Computed values

At the GGA-PBEsol level, Na_Sr in Sr3Al3Ge2SbO14 in P321, No. 150 (on 1 of 6 sublattice sites) shows an energy of substitution of 5.45 eV.
According to r2SCAN+rVV10, C_O in modified-fluorite ruthenium oxide (on 1 of 16 sublattice sites) (remark: doubtful: it includes the strain energy of another functional's geometry) has an energy of substitution of 4.71 eV.
At the GGA-PBEsol level, Mn_Ni in Rh3NiZn4 in P4/mmm, No. 123 (on 1 of 4 sublattice sites) shows an energy of substitution of 0.70 eV.
At the HSE level, Ga_In (site 3 of 5) in In5Al2P7 in P1, No. 1 (on 1 of 10 sublattice sites) shows an energy of substitution of -0.32 eV.
At the optB88-vdW level, W_As in tantalum monoarsenide in I41md, No. 109 (on 1 of 18 sublattice sites) (remark: doubtful: it includes the strain energy of another functional's geometry) shows an energy of substitution of 3.96 eV.
At the r2SCAN+D3(BJ)+SOC level, Sc_Ba in Ba2MgTeO6 in Fm-3m, No. 225 (on 1 of 8 sublattice sites) shows an energy of substitution of 2.29 eV.
At the r2SCAN+rVV10 level, Ti_In in fluorite-type AuIn2 (on 1 of 16 sublattice sites) (remark: doubtful) shows an energy of substitution of 0.33 eV.
At the GGA-PBEsol level, Ag_Rh in Rh6B2Sn3Bi2 in P-62m, No. 189 (on 1 of 12 sublattice sites) shows an energy of substitution of 1.66 eV.
According to r2SCAN+SOC, Zn_Ti in TiCu2Al in Fm-3m, No. 225 (on 1 of 8 sublattice sites) has an energy of substitution of 1.06 eV.
At the GGA-PBEsol level, Zr substituting for Y in KYSiS4 in P21 (1 in 4) shows an energy of substitution of 2.12 eV.
According to HSE, Ta_Ti in Ti2CrZn in P4/mmm, No. 123 (on 1 of 16 sublattice sites) has an energy of substitution of 0.06 eV.
According to r²SCAN, Ge_As (next to 4 Al) in GaAl3PAs3 in Amm2, No. 38 (on 1 of 18 sublattice sites) has an energy of substitution of 2.28 eV.